DFT results

formula & space group & theory & remark & result \\
\hline
CsN$_{36}$Si$_{18}$Ti$_{2}$W$_{7}$ & P-6m2 & r2SCAN & the magnetic order is undecided & largest atom-resolved magnetic moment 0.13 μ_B; magnetisation μ$_{0M}$ 0.01 T; magnitude of the spin polarisation P at the Fermi energy 26 % \\
CoCu$_{2}$MnO$_{4}$ & P2/m & r²SCAN+U & - & largest atom-resolved magnetic moment 2.83 μ_B; magnetisation μ$_{0M}$ 0.00 T; energy of the lowest non-ferromagnetic order relative to the ferromagnetic state -7 meV per magnetic atom \\
MoSi2-type Al$_{2}$Fe & - & r2SCAN & - & largest atom-resolved magnetic moment 0.90 μ_B; magnetisation μ$_{0M}$ 0.00 T; magnitude of the spin polarisation P at the Fermi energy 0.00 %; energy of the lowest non-ferromagnetic order relative to the ferromagnetic state -18 meV per magnetic atom \\
NpO$_{4}$Rb$_{2}$ & I4/mmm & r2SCAN & - & largest atom-resolved magnetic moment 0.94 μ_B; magnetisation μ$_{0M}$ 0.00 T; energy of the lowest non-ferromagnetic order relative to the ferromagnetic state -13 meV per magnetic atom \\
Al$_{2}$Bi$_{2}$CaMn$_{4}$O$_{16}$Pb & P1 & r²SCAN+U+rVV10 & - & largest atom-resolved magnetic moment 2.59 μ_B; magnetisation μ$_{0M}$ 0.00 T; energy of the lowest non-ferromagnetic order relative to the ferromagnetic state -2 meV per magnetic atom \\
AlB$_{6}$Fe$_{4}$Ni$_{18}$ & Imm2 & r2SCAN & the magnetic order is undecided & largest atom-resolved magnetic moment 3.25 μ_B; magnetisation μ$_{0M}$ 0.60 T; magnitude of the spin polarisation P at the Fermi energy 33 %; energy of the lowest non-ferromagnetic order relative to the ferromagnetic state 3 meV per magnetic atom \\
Co$_{2}$MnPt$_{3}$ & Cmmm & r2SCAN & - & largest atom-resolved magnetic moment 3.92 μ_B; magnetisation μ$_{0M}$ 0.00 T; magnitude of the spin polarisation P at the Fermi energy 0.00 %; energy of the lowest non-ferromagnetic order relative to the ferromagnetic state -20 meV per magnetic atom \\
BCo$_{8}$P$_{3}$Pt$_{16}$ & Pmm2 & r2SCAN & - & largest atom-resolved magnetic moment 2.34 μ_B; magnetisation μ$_{0M}$ 0.55 T; magnitude of the spin polarisation P at the Fermi energy 31 %; energy of the lowest non-ferromagnetic order relative to the ferromagnetic state 8 meV per magnetic atom \\